DFT results

[r2SCAN with half a core hole] indium zinc oxide (amorphous, 2 In per 1 Zn), mean spectrum of 8 random O atoms, no defects, quench #4, broadening = 1 eV, energy calibrated to expt. ZnO peak (remark: not checked against measurements; a learned potential made the glass): peak cross-section of the O K-edge absorption (1st of 2 peaks) = 1.08 Mb, peak cross-section of the O K-edge absorption (2nd of 2 peaks) = 0.88 Mb
[LAK with a full core hole on r2SCAN geometries] amorphous multicomponent oxide with In, Ga and Zn cations in a mole ratio of 3:1:1, O atom (neighbours Zn at 1.96 Å (which has 3 O), Ga at 1.97 Å (5 O), In at 2.26 Å (6 O), In at 2.28 Å (5 O)), no defects, quench #8, broadening = 1 eV, energy calibrated to expt. ZnO peak (remark: not checked against measurements; a learned potential made the glass): peak cross-section of the O K-edge absorption (1st of 2 peaks) = 1.16 Mb, peak cross-section of the O K-edge absorption (2nd of 2 peaks) = 0.73 Mb
[r2SCAN with half a core hole] amorphous In-Zn oxide (In:Zn = 1:1), O atom (neighbours Zn at 2.11 Å (which has 4 O), In at 2.14 Å (6 O), In at 2.23 Å (5 O), In at 2.26 Å (5 O)), defect-free, quenched sample 7, 1 eV broadening, energy scale calibrated to ZnO's measured peak (remark: not checked against measurements; a learned potential made the glass): peak cross-section of the O K-edge absorption (1st of 3 peaks) = 1.09 Mb, peak cross-section of the O K-edge absorption (2nd of 3 peaks) = 0.84 Mb, peak cross-section of the O K-edge absorption (3rd of 3 peaks) = 0.51 Mb
[r2SCAN with a full core hole] amorphous InGaZnO4 of low density (5.24 g/cm³), O atom (neighbours In at 2.12 Å (which has 4 O), In at 2.15 Å (5 O), Zn at 2.15 Å (4 O); 2.22 Å from the defect) at an O vacancy (charge +2; the missing O was bonded to 1 In, 1 Ga and 1 Zn; nearest metals In at 1.8 Å, Zn at 2.1 Å, Ga at 2.5 Å, Zn at 2.8 Å and Zn at 3.1 Å), 1 eV broadening, energy scale calibrated to ZnO's measured peak (remark: not checked against measurements; a learned potential made the glass; includes a lasting rearrangement of the glass): peak cross-section of the O K-edge absorption (1st of 3 peaks) = 1.03 Mb, peak cross-section of the O K-edge absorption (2nd of 3 peaks) = 0.80 Mb, peak cross-section of the O K-edge absorption (3rd of 3 peaks) = 0.49 Mb